First-principles data

rMS-RPBEl predicts that CaCo$_{2}$SbSi (I4mm) (-2.4% equibiaxial strain in (001)) has a density of states within about 0.2 eV of the Fermi energy of 0.367 states/eV per atom.